DFT results

amorphous InGaZnO4 generated with a cooling rate of 3 K/ps, O atom (neighbours Ga at 1.81 Å (which has 4 O), In at 2.13 Å (6 O), In at 2.20 Å (5 O), In at 2.63 Å (5 O); 2.5 Å from the defect) at an O vacancy (charge 0; the missing O was bonded to 2 In and 1 Ga; nearest metals Ga at 1.5 Å, In at 1.8 Å, In at 2.4 Å, Zn at 3.2 Å and Zn at 3.2 Å) by r2SCAN with a full core hole (remark: such values missed their lab check; a learned potential made the glass) -> ΔE_onset (O K-edge XAS, relative to the same atom without the defect) -0.17 eV, O K-edge NEXAFS centroid shift referenced to the same atom without the defect -0.13 eV